First-principles data

Calculations on YTiB4 (Pmma) (2 + 2 superlattice) with HSEsol yield an electronic density of states near the Fermi level (within about 0.4 eV) of 0.194 states/eV per atom.
With r2SCAN+SOC, we obtain for Nb4Ni4SiGe3 (I4mm) (uniaxially strained by +0.75% along [110]) an electronic density of states near the Fermi level (within about 0.4 eV) of 0.696 states/eV per atom, an energy relative to the unstrained structure of 0.451 meV per atom and a σ (uniaxial, tension positive) of 1.345 GPa.
Calculations on Co4CuAgAl4 (Pm) with HSE06 (remark: doubtful: the cell isn't fully relaxed) yield an electronic density of states near the Fermi level (within about 0.4 eV) of 0.276 states/eV per atom, an electron spin polarization in an energy window around EF of -10.22 %, a maximum site-projected spin moment of 1.944 Bohr magnetons and a ΔE_mix vs. R3m Co2AgAl2 and R3m Co2CuAl2 of 34.64 meV per atom.
With OFR2, we obtain for Ni2PtAg3Bi6 (R-3) (biaxially strained by +1% in the (0001) plane) an electronic density of states near the Fermi level (within about 0.4 eV) of 0.415 states/eV per atom.
Calculations on Rh6GaSn (Cmmm) with HSE06 yield an electronic density of states near the Fermi level (within about 0.4 eV) of 0.630 states/eV per atom, a largest normal-mode wavenumber at the simulation cell's Brillouin-zone center of 247.4 cm⁻¹ and a ΔE_mix vs. I4/mmm Rh3Sn and I4/mmm Rh3Ga of 12.26 meV per atom.
Calculations on In8SnPb (C2/m) with LDA yield an electronic density of states near the Fermi level (within about 0.4 eV) of 0.444 states/eV per atom and a ΔE_mix vs. C2/m In4Sn and C2/m In4Pb of 0.354 meV per atom.
Calculations on Zr2VCrGe2 (Immm) with rev-vdW-DF2 (remark: doubtful) yield an electronic density of states near the Fermi level (within about 0.4 eV) of 0.606 states/eV per atom, an electron spin polarization in an energy window around EF of 9.98 % and a maximum site-projected spin moment of 1.222 Bohr magnetons.
Calculations on WMoSi4C6 (P3m1) with BLYP yield an electronic density of states near the Fermi level (within about 0.4 eV) of 0.324 states/eV per atom.
Calculations on AgPd2Sn (P4/mmm) with PBEsol yield an electronic density of states near the Fermi level (within about 0.4 eV) of 0.462 states/eV per atom, a Voigt–Reuss–Hill shear modulus of 24.83 GPa, an E_VRH of 70.63 GPa, a largest normal-mode wavenumber at the simulation cell's Brillouin-zone center of 196.4 cm⁻¹, a νH of 0.422 and an aggregate compressional wave velocity VP of 4.071 km/s.
Calculations on Ta3NbHf2C6 (P3m1) (lattice fixed to that of Ta3NbTi2C6) with PBEsol yield an electronic density of states near the Fermi level (within about 0.4 eV) of 0.275 states/eV per atom.
With HSE06, we obtain for Au2Ca2BiSb (P-4m2) an electronic density of states near the Fermi level (within about 0.4 eV) of 0.052 states/eV per atom, a largest normal-mode wavenumber at the simulation cell's Brillouin-zone center of 197.2 cm⁻¹ and a ΔE_mix vs. F-43m AuCaBi and F-43m AuCaSb of 2.529 meV per atom.
Calculations on Mo3TiV2C6 (P3m1) with LDA yield an electronic density of states near the Fermi level (within about 0.4 eV) of 0.545 states/eV per atom.
With r2SCAN, we obtain for YZr2Pt3 (P4/mmm) an electronic density of states near the Fermi level (within about 0.4 eV) of 0.748 states/eV per atom and a largest normal-mode wavenumber at the simulation cell's Brillouin-zone center of 203.3 cm⁻¹.
Calculations on Li3CrMo2O6 (C2/m) with vdW-DF-cx (remark: not the ground state) yield an electronic density of states near the Fermi level (within about 0.4 eV) of 0.213 states/eV per atom, an electron spin polarization in an energy window around EF of -16.34 % and a maximum site-projected spin moment of 1.870 Bohr magnetons.
Calculations on BaCaMg2 (C2/m) with optB88-vdW yield an electronic density of states near the Fermi level (within about 0.4 eV) of 0.897 states/eV per atom.
With HSEsol, we obtain for Rh2PtAl3 (P4/mmm) an electronic density of states near the Fermi level (within about 0.4 eV) of 0.320 states/eV per atom.